Computed values

Task: estimate the harmonic transition-state theory on r2SCAN+rVV10//rev-vdW-DF2 result for the reaction Ru(Me-amd)* → Ru* + Me-amd* on Ru(10-15) (Me-amd: N,N'-dimethylacetamidinate) (remark: the same calculation in rev-vdW-DF2 missed its lab check on barriers; no saddle was found on the path).
Answer: log10 of the forward rate constant in s⁻¹ (200 °C) 10.6, log10 of the forward rate constant in s⁻¹ (300 °C) 11.2, log10 of the forward rate constant in s⁻¹ (400 °C) 11.6 and log10 of the backward rate constant in s⁻¹ (300 °C, per site at unit coverages) 9.3

Q: What does harmonic transition-state theory on optB88-vdW//rev-vdW-DF2 give for the reaction Al(CH3CH(CH2)CH3)2(Cp)* → Al(CH3CH(CH2)CH3)(Cp)* + CH3CH(CH2)CH3* on Al-terminated RuAl(100) (remark: the same calculation in rev-vdW-DF2 missed its lab check on barriers)?
A: The log10 of the forward rate constant in s⁻¹ (200 °C) is 5.2, the log10 of the forward rate constant in s⁻¹ (300 °C) is 6.5, the log10 of the forward rate constant in s⁻¹ (400 °C) is 7.5, the log10 of the backward rate constant in s⁻¹ (300 °C, per site at unit coverages) is 5.9 and the log10 of the reaction probability per collision from the gas (300 °C) is 0.0.

Task: estimate the harmonic transition-state theory on RPBE//rev-vdW-DF2 result for CH3OH dissociation into CH3 and OH on the Al-terminated (110) surface of γ-TiAl (remark: may include the slab's own magnetism; the program warned about an electronic state).
Answer: log10 of the forward rate constant in s⁻¹ (200 °C) 3.2, log10 of the forward rate constant in s⁻¹ (300 °C) 5.0, log10 of the forward rate constant in s⁻¹ (400 °C) 6.4, log10 of the backward rate constant in s⁻¹ (300 °C, per site at unit coverages) -5.5 and log10 of the reaction probability per collision from the gas (300 °C) -8.7

Q: What does harmonic transition-state theory on RPBE//rev-vdW-DF2 give for Mo adatom formation via Mo((CH3)3CN)* → Mo* + (CH3)3CN* on the Si-terminated (110) face of Mo5Si3 (remark: the saddle has no imaginary mode on a rigid slab)?
A: The log10 of the forward rate constant in s⁻¹ (200 °C) is -4.1, the log10 of the forward rate constant in s⁻¹ (300 °C) is -1.2, the log10 of the forward rate constant in s⁻¹ (400 °C) is 0.9 and the log10 of the backward rate constant in s⁻¹ (300 °C, per site at unit coverages) is 2.9.

Q: What does harmonic transition-state theory on optB88-vdW//rev-vdW-DF2 give for Al(C2H5)F(ads) → Al(C2H5)(ads) + F(ads) on NiAl(110) with mixed Al/Ni termination (remark: the same calculation in rev-vdW-DF2 missed its lab check on barriers)?
A: The log10 of the forward rate constant in s⁻¹ (200 °C) is 5.3, the log10 of the forward rate constant in s⁻¹ (300 °C) is 6.8, the log10 of the forward rate constant in s⁻¹ (400 °C) is 7.9 and the log10 of the backward rate constant in s⁻¹ (300 °C, per site at unit coverages) is 13.1.

Task: estimate the harmonic transition-state theory on optB88-vdW//rev-vdW-DF2 result for the reaction CH3C(C)OH* → CH3C(C)O* + H* on Ru/Si-terminated CsCl-type RuSi(110) (remark: the same calculation in rev-vdW-DF2 missed its lab check on barriers).
Answer: log10 of the forward rate constant in s⁻¹ (200 °C) 8.8, log10 of the forward rate constant in s⁻¹ (300 °C) 9.6, log10 of the forward rate constant in s⁻¹ (400 °C) 10.2 and log10 of the backward rate constant in s⁻¹ (300 °C, per site at unit coverages) 7.7

Task: estimate the harmonic transition-state theory on RPBE//rev-vdW-DF2 result for the CH3C(O)NCH2 + O → CH3C(O)NCH + OH reaction with all species adsorbed on Cu(111).
Answer: log10 of the forward rate constant in s⁻¹ (200 °C, per site at unit coverages) 4.3, log10 of the forward rate constant in s⁻¹ (300 °C, per site at unit coverages) 5.9, log10 of the forward rate constant in s⁻¹ (400 °C, per site at unit coverages) 7.0 and log10 of the backward rate constant in s⁻¹ (300 °C, per site at unit coverages) 6.9

Task: estimate the harmonic transition-state theory on r2SCAN+rVV10//rev-vdW-DF2 result for the reaction Rh(CH2CHCHCH2)* + O* → Rh(CH2CHCCH2)* + OH* on Rh(211) (remark: the same calculation in rev-vdW-DF2 missed its lab check on barriers; the slab's lower magnetic state isn't used).
Answer: log10 of the forward rate constant in s⁻¹ (200 °C, per site at unit coverages) -3.4, log10 of the forward rate constant in s⁻¹ (300 °C, per site at unit coverages) -0.6, log10 of the forward rate constant in s⁻¹ (400 °C, per site at unit coverages) 1.4 and log10 of the backward rate constant in s⁻¹ (300 °C, per site at unit coverages) -1.2

Task: estimate the harmonic transition-state theory on optB88-vdW//rev-vdW-DF2 result for SiH3SiHSiH3(ads) → SiH3SiH(ads) + SiH3(ads) on CoSi2(111) with Si termination (remark: the same calculation in rev-vdW-DF2 missed its lab check on barriers; a bond is so stretched that an adsorbate may be little more than its pieces; the saddle has no imaginary mode on a rigid slab).
Answer: log10 of the forward rate constant in s⁻¹ (200 °C) 11.2, log10 of the forward rate constant in s⁻¹ (300 °C) 11.5 and log10 of the forward rate constant in s⁻¹ (400 °C) 11.6

Q: What does harmonic transition-state theory on r2SCAN+rVV10//rev-vdW-DF2 give for the reaction cyclo[C(CH2CH3)(SiH2)CHCHCHCH]* → cyclo[C(CH2CH3)(SiH)CHCHCHCH]* + H* on Ni/Si-terminated NiSi(111) (remark: the same calculation in rev-vdW-DF2 missed its lab check on barriers; the surface itself rearranges; a lower path, on which other bonds change too, may exist; the barrier may be too low, as DFT didn't follow the whole path)?
A: The log10 of the forward rate constant in s⁻¹ (200 °C) is 12.9, the log10 of the forward rate constant in s⁻¹ (300 °C) is 12.9, the log10 of the forward rate constant in s⁻¹ (400 °C) is 12.9 and the log10 of the backward rate constant in s⁻¹ (300 °C, per site at unit coverages) is 5.3.

Task: estimate the harmonic transition-state theory on rev-vdW-DF2 result for the reaction N2H4* → 2 NH2* on Mo(110) precovered with 2.7 CH2CHCH2 per nm² (1.12 nm² cell) (remark: this method missed its lab check on clean surfaces' barriers).
Answer: log10 of the forward rate constant in s⁻¹ (200 °C) 12.4, log10 of the forward rate constant in s⁻¹ (300 °C) 12.6, log10 of the forward rate constant in s⁻¹ (400 °C) 12.7 and log10 of the backward rate constant in s⁻¹ (300 °C, per site at unit coverages) -14.4

Q: What does harmonic transition-state theory on rev-vdW-DF2 give for the reaction Sc(CH3CH(CH2)CH3)Cl2* → Sc(CH3C(CH2)CH3)Cl2* + H* on Al/Sc-terminated Al3Sc(111) (remark: this method missed its lab check on barriers; the barrier may be too low, as DFT didn't follow the whole path)?
A: The log10 of the forward rate constant in s⁻¹ (200 °C) is 8.7, the log10 of the forward rate constant in s⁻¹ (300 °C) is 9.5, the log10 of the forward rate constant in s⁻¹ (400 °C) is 10.0 and the log10 of the backward rate constant in s⁻¹ (300 °C, per site at unit coverages) is 7.0.

Task: estimate the harmonic transition-state theory on RPBE//rev-vdW-DF2 result for the reaction RhCl(CO)2* + Al* → Rh(CO)2* + AlCl* on Al/Rh-terminated RhAl(110) (remark: close to its periodic image, so may depend on the cell's size).
Answer: log10 of the forward rate constant in s⁻¹ (200 °C, per site at unit coverages) 11.2, log10 of the forward rate constant in s⁻¹ (300 °C, per site at unit coverages) 11.6, log10 of the forward rate constant in s⁻¹ (400 °C, per site at unit coverages) 11.9 and log10 of the backward rate constant in s⁻¹ (300 °C, per site at unit coverages) -5.9

Q: What does harmonic transition-state theory on rev-vdW-DF2 give for the dissociation of adsorbed CH3CH2C(O)CHCCHCH into adsorbed CH3CH2C(O)CHCCHC and H on Ir(211) (remark: this method missed its lab check on barriers)?
A: The log10 of the forward rate constant in s⁻¹ (200 °C) is 6.3, the log10 of the forward rate constant in s⁻¹ (300 °C) is 7.5, the log10 of the forward rate constant in s⁻¹ (400 °C) is 8.4 and the log10 of the backward rate constant in s⁻¹ (300 °C, per site at unit coverages) is 4.3.

Task: estimate the harmonic transition-state theory on RPBE//rev-vdW-DF2 result for Ti(NH2)Cl2(ads) → Ti(NH2)Cl(ads) + Cl(ads) on TiN(100) with mixed N/Ti termination.
Answer: log10 of the forward rate constant in s⁻¹ (200 °C) 3.4, log10 of the forward rate constant in s⁻¹ (300 °C) 5.0, log10 of the forward rate constant in s⁻¹ (400 °C) 6.1 and log10 of the backward rate constant in s⁻¹ (300 °C, per site at unit coverages) 9.5

Q: What does harmonic transition-state theory on RPBE//rev-vdW-DF2 give for the breakup of adsorbed SiI2N(C(CH3)(NCH(CH3)2))(CH(CH3)2) into surface-bound iPr-amd and SiI2 fragments on the Ni-terminated δ-Ni2Si(100) slab (bulk axes b < a < c) (iPr-amd: N,N'-diisopropylacetamidinate)?
A: The log10 of the forward rate constant in s⁻¹ (200 °C) is 7.9, the log10 of the forward rate constant in s⁻¹ (300 °C) is 8.7 and the log10 of the forward rate constant in s⁻¹ (400 °C) is 9.2.

Q: What does harmonic transition-state theory on optB88-vdW//rev-vdW-DF2 give for the reaction Ti(N(CH3)2)3(Cp)* → Ti(N(CH3)2)2(Cp)* + N(CH3)2* on Al-terminated Al3Ti(110) (remark: the same calculation in rev-vdW-DF2 missed its lab check on barriers)?
A: The log10 of the forward rate constant in s⁻¹ (200 °C) is 6.2, the log10 of the forward rate constant in s⁻¹ (300 °C) is 7.1, the log10 of the forward rate constant in s⁻¹ (400 °C) is 7.8, the log10 of the backward rate constant in s⁻¹ (300 °C, per site at unit coverages) is -4.0 and the log10 of the reaction probability per collision from the gas (300 °C) is -3.1.

Task: estimate the harmonic transition-state theory on rev-vdW-DF2 result for the reaction MoH(Cp)* → MoH* + (Cp)* on Mo/N-terminated β-Mo2N(001) (remark: this method missed its lab check on barriers; only an estimate, as no saddle converged).
Answer: log10 of the forward rate constant in s⁻¹ (200 °C) -3.1, log10 of the forward rate constant in s⁻¹ (300 °C) -0.3, log10 of the forward rate constant in s⁻¹ (400 °C) 1.6 and log10 of the backward rate constant in s⁻¹ (300 °C, per site at unit coverages) 7.4

Task: estimate the harmonic transition-state theory on r2SCAN+rVV10//rev-vdW-DF2 result for the elementary step SiFN(CH3)2* → SiN(CH3)2* + F* on the Si-terminated (011) surface of IrSi (axes b < a < c) (remark: the same calculation in rev-vdW-DF2 missed its lab check on barriers).
Answer: log10 of the forward rate constant in s⁻¹ (200 °C) 3.4, log10 of the forward rate constant in s⁻¹ (300 °C) 5.2, log10 of the forward rate constant in s⁻¹ (400 °C) 6.5 and log10 of the backward rate constant in s⁻¹ (300 °C, per site at unit coverages) 9.1

Task: estimate the harmonic transition-state theory on optB88-vdW//rev-vdW-DF2 result for the reaction PO* → O* + P* on Si-terminated MnP-type RhSi(011) (axes b < a < c) (remark: the same calculation in rev-vdW-DF2 missed its lab check on barriers).
Answer: log10 of the forward rate constant in s⁻¹ (200 °C) 2.1, log10 of the forward rate constant in s⁻¹ (300 °C) 4.1, log10 of the forward rate constant in s⁻¹ (400 °C) 5.5 and log10 of the backward rate constant in s⁻¹ (300 °C, per site at unit coverages) 10.7

Task: estimate the harmonic transition-state theory on RPBE//rev-vdW-DF2 result for the reaction CHC* → CH* + C* on Si-terminated HfSi(210) (axes b < c < a) (remark: the surface itself rearranges).
Answer: log10 of the forward rate constant in s⁻¹ (200 °C) -5.2, log10 of the forward rate constant in s⁻¹ (300 °C) -2.0, log10 of the forward rate constant in s⁻¹ (400 °C) 0.3 and log10 of the backward rate constant in s⁻¹ (300 °C, per site at unit coverages) 3.4

Task: estimate the harmonic transition-state theory on optB88-vdW//rev-vdW-DF2 result for the MoSi2(10-11) surface reaction MoF3* → MoF2* + F* (hexagonal crystal structure, Si-terminated slab) (remark: the same calculation in rev-vdW-DF2 missed its lab check on barriers; the surface itself rearranges; a bond is so stretched that an adsorbate may be little more than its pieces; the saddle has no imaginary mode on a rigid slab; the barrier may be too low, as DFT didn't follow the whole path; the barrier may be far too high, as the path may not begin at the reactant's lowest pose; the path may not begin at the reactant's pose).
Answer: log10 of the forward rate constant in s⁻¹ (200 °C) 3.6, log10 of the forward rate constant in s⁻¹ (300 °C) 5.1 and log10 of the forward rate constant in s⁻¹ (400 °C) 6.3

Q: What does harmonic transition-state theory on optB88-vdW//rev-vdW-DF2 give for cyclo[CH(SiCl)CHCHCHCH]* decomposition to (Cp)* and SiCl* over Si-terminated TiSi(210) (indexed with b < c < a) (remark: the same calculation in rev-vdW-DF2 missed its lab check on barriers; the saddle has no imaginary mode on a rigid slab)?
A: The log10 of the forward rate constant in s⁻¹ (200 °C) is 7.2, the log10 of the forward rate constant in s⁻¹ (300 °C) is 8.0, the log10 of the forward rate constant in s⁻¹ (400 °C) is 8.6 and the log10 of the backward rate constant in s⁻¹ (300 °C, per site at unit coverages) is 6.5.

Task: estimate the harmonic transition-state theory on RPBE//rev-vdW-DF2 result for the fragmentation of surface-bound SiI3N(CH3)2 into surface-bound N(CH3)2 and SiI3 on the Si-terminated (021) plane of C49-type TiSi2 (a shortest, b longest) (remark: only an estimate, as no saddle converged; the reactant is unbound in this method, so this means little).
Answer: log10 of the forward rate constant in s⁻¹ (200 °C) -1.6, log10 of the forward rate constant in s⁻¹ (300 °C) 1.0 and log10 of the forward rate constant in s⁻¹ (400 °C) 2.8